Computed values

crystal	case	functional	remark	result
CN adlayer on the Si-terminated NbSi$_2$(10$\bar{1}$2) surface	simulation cell of 1.53 nm² in the surface plane	RPBE//rev-vdW-DF2	not checked against measurements	adsorbate formation energy, averaged over all adsorbates at 0.7/nm², with respect to CH$_4$(g), NH$_3$(g) and H$_2$(g) 2.49 eV; adsorbate formation energy, averaged over all adsorbates at 2.6/nm², with respect to CH$_4$(g), NH$_3$(g) and H$_2$(g) 2.55 eV; adsorbate formation energy, averaged over all adsorbates at 3.9/nm², with respect to CH$_4$(g), NH$_3$(g) and H$_2$(g) 2.59 eV; adsorbate formation energy, averaged over all adsorbates at 5.2/nm², with respect to CH$_4$(g), NH$_3$(g) and H$_2$(g) 2.70 eV; adsorbate formation energy, averaged over all adsorbates at 6.5/nm², with respect to CH$_4$(g), NH$_3$(g) and H$_2$(g) 2.86 eV
adlayer of acac on Sc/Si-terminated ScSi(010) (axes c < a < b)	1.6 nm² cell, acac: acetylacetonate	r²SCAN+rVV10//rev-vdW-DF2	not checked against measurements; the program warned about an electronic state; may be far too high, as forms that rebuild the surface were set aside	adsorbate formation energy, averaged over all adsorbates at 4.4/nm², with respect to CH$_4$(g), H$_2$O(g) and H$_2$(g) 3.70 eV
layer of adsorbed O atoms on Si-terminated ZrSi$_2$(021) (c < a < b setting)	simulation cell of 0.92 nm² in the surface plane	rev-vdW-DF2	not checked against measurements; the surface itself rearranges; lies above a mixture of thinner and denser layers in rev-vdW-DF2	E$_f$ per adsorbate at 6.6 nm⁻² (average, referenced to O$_2$(g)) -3.75 eV; E$_f$ per adsorbate at 8.7 nm⁻² (average, referenced to O$_2$(g)) -3.70 eV; E$_f$ per adsorbate at 10.9 nm⁻² (average, referenced to O$_2$(g)) -3.73 eV; E$_f$ per adsorbate at 13.1 nm⁻² (average, referenced to O$_2$(g)) -3.76 eV
SiH$_3$/Mo(321)	simulation cell of 1.11 nm² in the surface plane	rev-vdW-DF2	at best metastable in rev-vdW-DF2	adsorbate formation energy averaged over the layer, 3.6 nm⁻², with chemical potentials set by SiH$_4$(g) and H$_2$(g) -2.30 eV; adsorbate formation energy averaged over the layer, 4.5 nm⁻², with chemical potentials set by SiH$_4$(g) and H$_2$(g) -2.25 eV; adsorbate formation energy averaged over the layer, 5.4 nm⁻², with chemical potentials set by SiH$_4$(g) and H$_2$(g) -2.19 eV; adsorbate formation energy averaged over the layer, 6.3 nm⁻², with chemical potentials set by SiH$_4$(g) and H$_2$(g) -2.08 eV